Calculated properties

At the r2SCAN level, MgPd3Ag in C2/c shows an average Mg Bader charge of 1.60 e, an average Pd Bader charge of -0.49 e and an average Ag Bader charge of -0.13 e.
According to r2SCAN+rVV10, CsTlI₂Br₆ in P-1, #2 has an average Cs Bader charge of 0.86 e, an average Tl Bader charge of 1.13 e, an average I Bader charge of 0.18 e and an average Br Bader charge of -0.39 e.
According to r2SCAN, Mg5Pt4Cu in P4/mmm has an average Mg Bader charge of 1.61 e, an average Pt Bader charge of -1.69 e and an average Cu Bader charge of -1.31 e.
At the r2SCAN+rVV10 level, Tl₂UNpS₆ in P2₁/c, #14 shows an average Tl Bader charge of 0.67 e, an average U Bader charge of 2.19 e, an average Np Bader charge of 2.04 e and an average S Bader charge of -0.93 e.
At the r2SCAN level, ZrZnSb2 in P4/mmm shows an average Zr Bader charge of 1.35 e, an average Zn Bader charge of 0.07 e and an average Sb Bader charge of -0.71 e.
At the r2SCAN level, K₂CdPt₂O₆ in C2/m, #12 shows an average K Bader charge of 0.86 e, an average Cd Bader charge of 1.28 e, an average Pt Bader charge of 1.51 e and an average O Bader charge of -1.00 e.
At the r2SCAN level, Al₅S₈ in F-43m, #216 shows an average Al Bader charge of 2.37 e and an average S Bader charge of -1.48 e.
At the r2SCAN level, Ti2FeNi in P4/mmm shows an average Ti Bader charge of 1.28 e, an average Fe Bader charge of -1.24 e and an average Ni Bader charge of -1.32 e.
At the r2SCAN level, YZr₃N₄ in Cmmm, #65 shows an average Y Bader charge of 1.81 e, an average Zr Bader charge of 2.02 e and an average N Bader charge of -1.97 e.
At the r2SCAN+U+rVV10 level, Tl₂MgMnBr₆ in P2₁/c, #14 shows an average Tl Bader charge of 0.72 e, an average Mg Bader charge of 1.72 e, an average Mn Bader charge of 1.38 e and an average Br Bader charge of -0.75 e.
At the r2SCAN level, NiPd₂Ag in P4/mmm, #123 shows an average Ni Bader charge of 0.35 e, an average Pd Bader charge of -0.22 e and an average Ag Bader charge of 0.09 e.
At the r2SCAN+rVV10 level, PbTe in P6₃/mmc, #194 shows an average Pb Bader charge of 0.75 e and an average Te Bader charge of -0.75 e.